Calculated properties

With r²SCAN with half a core hole, we obtain for an O atom (neighbours Ga at 1.83 Å (which has 4 O), In at 2.14 Å (6 O), In at 2.14 Å (5 O)) in amorphous InGaZnO4 of low density (4.75 g/cm³) (defect-free, quenched sample 2, 1 eV broadening, energy scale calibrated to ZnO's measured peak) (remark: such values missed their lab check; a learned potential made the glass) a leading-edge position of the O K-edge XAS at σ_abs = 0.25 Mb of 531.50 eV, a normalized first moment of the O K-edge XAS spectrum over 528–548 eV of 538.87 eV, an energy of the 1st of 3 peaks in the oxygen K-edge X-ray absorption spectrum of 533.6 eV, a position of the 2nd of 3 oxygen K-edge absorption peaks of 539.3 eV and an O K-edge absorption peak energy (3rd of 3 peaks) of 543.0 eV.